orthorhombic chromium oxybromide (space group Pmmn) / r2SCAN+U+rVV10 / average Cr Bader charge: 1.74 e / average O Bader charge: -1.24 e / average Br Bader charge: -0.51 e
monoclinic K2LaAcO4 (space group P2/m) / r²SCAN / average K Bader charge: 0.81 e / average La Bader charge: 2.05 e / average Ac Bader charge: 2.16 e / average O Bader charge: -1.46 e
CaUBr6 (space group C2/c) / r2SCAN+rVV10 / average Ca Bader charge: 1.56 e / average U Bader charge: 2.22 e / average Br Bader charge: -0.63 e
monoclinic Sr8AuN2 (space group C2/m) / r2SCAN+rVV10 / average Sr Bader charge: 0.77 e / average Au Bader charge: -1.99 e / average N Bader charge: -2.10 e
triclinic C17H14N2O (space group P-1) / r2SCAN+rVV10 / average C Bader charge: 0.17 e / average H Bader charge: 0.06 e / average O Bader charge: -1.16 e / average N Bader charge: -1.34 e
rhombohedral Cs2Ca(SeO3)2 (space group R-3m) / r²SCAN / average Cs Bader charge: 0.87 e / average Ca Bader charge: 1.64 e / average Se Bader charge: 1.96 e / average O Bader charge: -1.22 e
monoclinic Rb2SrCl6 (space group C2/m) / r2SCAN+rVV10 / average Rb Bader charge: 0.86 e / average Sr Bader charge: 1.64 e / average Cl Bader charge: -0.56 e
rhombohedral Y3Ni7Cu2 (space group R-3m) / r²SCAN / average Y Bader charge: 1.58 e / average Ni Bader charge: -0.59 e / average Cu Bader charge: -0.31 e
NdAsO4 (space group P21/c) / r²SCAN / average Nd Bader charge: 2.34 e / average As Bader charge: 2.82 e / average O Bader charge: -1.29 e
triclinic Ni16GeP5 (space group P-1) / r²SCAN / average Ni Bader charge: 0.11 e / average Ge Bader charge: 0.08 e / average P Bader charge: -0.36 e
monoclinic Sr7Pd4O15 (space group Pc) / r²SCAN / average Sr Bader charge: 1.62 e / average Pd Bader charge: 1.41 e / average O Bader charge: -1.13 e
tetragonal CsNdNb2O7 (space group P4/mmm) / r²SCAN / average Cs Bader charge: 0.90 e / average Nd Bader charge: 2.27 e / average Nb Bader charge: 2.85 e / average O Bader charge: -1.27 e
cubic Ba4AuSe3 (space group Pm-3m) / r2SCAN+rVV10 / average Ba Bader charge: 1.39 e / average Au Bader charge: -1.23 e / average Se Bader charge: -1.44 e
Bi2MoO6 (space group Pbca) / r²SCAN / average Bi Bader charge: 2.01 e / average Mo Bader charge: 2.89 e / average O Bader charge: -1.15 e
monoclinic NH4BAsO4F (space group Cc) / r2SCAN+rVV10 / average N Bader charge: -1.16 e / average H Bader charge: 0.50 e / average B Bader charge: 2.46 e / average As Bader charge: 2.86 e / average O Bader charge: -1.33 e / average F Bader charge: -0.86 e
BaCuBr3 (space group P21/c) / r2SCAN+rVV10 / average Ba Bader charge: 1.57 e / average Cu Bader charge: 0.45 e / average Br Bader charge: -0.67 e
C11H14ClNO2 (space group P21) / r2SCAN+rVV10 / average C Bader charge: 0.22 e / average H Bader charge: 0.12 e / average O Bader charge: -1.23 e / average N Bader charge: -1.32 e / average Cl Bader charge: -0.26 e
orthorhombic SrLaPd2In4 (space group Amm2) / r²SCAN / average Sr Bader charge: 1.34 e / average La Bader charge: 1.44 e / average Pd Bader charge: -1.09 e / average In Bader charge: -0.15 e
C16H14N6O (space group P-1) / r2SCAN+rVV10 / average C Bader charge: 0.25 e / average H Bader charge: 0.14 e / average O Bader charge: -1.22 e / average N Bader charge: -0.80 e
monoclinic Fe2VTe3 (space group P21/m) / r2SCAN+rVV10 / average Fe Bader charge: 0.39 e / average V Bader charge: 1.07 e / average Te Bader charge: -0.62 e
orthorhombic ZrRhZn2 (space group Pmmn) / r²SCAN / average Zr Bader charge: 1.57 e / average Rh Bader charge: -1.20 e / average Zn Bader charge: -0.19 e
tetragonal VNi5In (space group P4/mmm) / r²SCAN / average V Bader charge: 1.16 e / average Ni Bader charge: -0.30 e / average In Bader charge: 0.36 e
monoclinic Sc3Hf2N4 (space group C2/m) / r²SCAN / average Sc Bader charge: 1.72 e / average Hf Bader charge: 1.36 e / average N Bader charge: -1.97 e
orthorhombic Ba3Pd4In4 (space group Immm) / r²SCAN / average Ba Bader charge: 1.21 e / average Pd Bader charge: -0.99 e / average In Bader charge: 0.08 e